hybrid DFT (HSE06) predicts that a N self-interstitial (N_i) in wurtzite gallium nitride [P63mc, no. 186] (charge +2, spin 1/2, about C1 symmetry, nucleus: Ga with 4 N at 1.91 to 1.96 Å, 4.64 Å from the atom with the most spin) (remark: the isotropic part lacks core polarization) has a principal value of A(⁶⁹Ga) closest to zero of 8.51 MHz, an intermediate-magnitude principal value of the ⁶⁹Ga hyperfine tensor of 8.62 MHz and a gallium-69 hyperfine parameter along the principal axis of strongest coupling of 12.7 MHz.